DFT results

compound; symmetry; theory; formation energy [eV atom⁻¹]
Pt5SnSi; P4/mmm; SevenNet-0 (machine-learned potential); -0.5
YScAsTe; R3m, #160; vdW-DF-C09; -1.5
FrCsAg2Te2; P-3m1; PET-MAD-S 1.6 (machine-learned potential); -0.8
BaPtZnAl2; I4mm; r²SCAN; -0.6